{"compound": "Si(100)-(2×1):H with one H per dimer atom", "system": "reaction Si(nPr)(OMe)3 → Si(nPr)(OMe)2* + OMe* (opening one of the surface's Si-Si bonds; Si(nPr)(OMe)3 = trimethoxy(propyl)silane), lateral cell area: 1.18 nm²", "method": "r2SCAN+rVV10", "Si-Si separation at the saddle point (bond formed in the reaction) [Å]": 2.85, "d_TS(O–Si) of the bond formed in the reaction [Å]": 1.79, "d_TS(Si–O) of the bond cleaved in the reaction [Å]": 1.79, "transition-state distance of the cleaved Si-Si bond [Å]": 3.39, "lower limit on the imaginary-mode wavenumber at the TS [cm-1]": 35}
{"compound": "gaseous MoI", "system": "name: molybdenum monoiodide", "method": "CCSD(T)//ωB97X-D3(BJ)", "remark": "not checked against measurements; includes a large, rough spin-orbit shift", "vertical ionization potential [eV]": 7.96, "adiabatic ionisation energy [eV]": 7.78}
{"compound": "antipolar Pbca phase of Hf₀.₅Zr₀.₅O₂ with 12.5% Ti substitution on the cation sublattice", "system": "zero external stress, random alloy modelled by one Hf₁₄Zr₁₄Ti₄O₆₄ SQS", "method": "DFT (PBEsol)", "remark": "not checked against measurements", "ΔE relative to the polar Pca2_1 phase [meV per formula unit]": -9.2}
{"compound": "amorphous In-Ga-Zn oxide (In:Ga:Zn = 2:1:1)", "system": "O atom (neighbours Zn at 1.94 Å (which has 3 O), Zn at 1.96 Å (4 O), In at 2.16 Å (3 O), In at 2.17 Å (5 O); 2.89 Å from the defect) at an O vacancy holding one H (charge -1; as H on metal; the missing O was bonded to 3 In and 1 Zn; nearest metals Zn at 1.8 Å, In at 2.2 Å, In at 2.7 Å, In at 2.8 Å and In at 3.4 Å)", "method": "r2SCAN meta-GGA", "remark": "such values missed their lab check; a learned potential made the glass; it may ionize in a larger cell; metals trap two of the electrons, and in HSE06 such forms are almost never as stable as charge +1", "¹⁷O quadrupole coupling constant (C_Q) [MHz]": 1.59, "EFG asymmetry parameter η": 0.36}
{"compound": "wurtzite Ga₀.₇₅Sc₀.₂₅N with 8.33% Al on the cation sublattice", "system": "zero external stress, random alloy modelled by one Ga₃₂Sc₁₂Al₄N₄₈ SQS", "method": "r2SCAN+rVV10", "mean Z* of N normal to the c axis [e]": -2.76, "average Born effective charge of N along the c axis [e]": -2.91}
{"compound": "gas-phase dissociative electron attachment e⁻ + CF3C≡CH → CF2CCH + F⁻", "system": "parent molecule: 3,3,3-trifluoropropyne", "method": "ωB97M-V//ωB97X-D3(BJ)", "remark": "not checked against measurements", "thermochemical threshold at 0 K [eV]": 1.63}
{"compound": "PdSn₃", "space_group": "Cmce", "system": "r2SCAN-optimized geometry with lattice parameters b < c < a", "method": "r2SCAN meta-GGA", "G/A (ballistic) across (001) [×10¹⁵ S/m²]": 0.366, "G/A (ballistic) across (100) [×10¹⁵ S/m²]": 0.387, "G/A (ballistic) across (010) [×10¹⁵ S/m²]": 0.393, "G/A (ballistic) across (110) [×10¹⁵ S/m²]": 0.414, "G/A (ballistic) across (101) [×10¹⁵ S/m²]": 0.388, "G/A (ballistic) across (011) [×10¹⁵ S/m²]": 0.382}
{"compound": "two-atom system of uncharged Be and Hg in free space", "system": "lowest-energy electronic state found", "method": "scalar-relativistic r2SCAN", "E(HOMO) at a distance of 1 Å [eV]": -4.08, "E(HOMO) at a distance of 1.1 Å [eV]": -4.04, "E(HOMO) at a distance of 1.2 Å [eV]": -4.01, "E(HOMO) at a distance of 1.3 Å [eV]": -3.98, "E(HOMO) at a distance of 1.4 Å [eV]": -3.93, "E(HOMO) at a distance of 1.5 Å [eV]": -3.88}